## TlSbF₆ (space group C2/m)
r2SCAN50 results
calculated direct band gap: 8.337 eV

## TlSnGaF₆ (space group P3)
HSE06 results
calculated direct band gap: 5.333 eV

## ZnSe, +2.25% uniaxial strain along [110]
r2SCAN results
calculated direct band gap: 1.766 eV
measured: unstrained ZnSe (F-43m): band gap 2.7 eV (bulk)

## HgIn₂PbBr₄ (space group C2/m)
BEEF-vdW results
calculated direct band gap: 2.447 eV